According to r2SCAN, the C15 W$_2$Hf (1 1 1) surface [Fd-3m] has a surface energy of 3.46 J/m2.